Simulation summary

Co1 Pt3 (P4/mmm, #123)
functional: MEAM (force field)
Hill-averaged shear modulus G_H: 77.16 GPa
modulus of elasticity (Hill average): 210.4 GPa
elastic stiffness constant C11: 376.9 GPa
elastic stiffness constant C12: 206.6 GPa
elastic stiffness constant C13: 212.4 GPa
elastic stiffness constant C33: 303.7 GPa

Co2 Sc5 (C2/c, #15), (001) facet, 9.5 Å thick
functional: BEEF-vdW
vacuum work function: 3.5 eV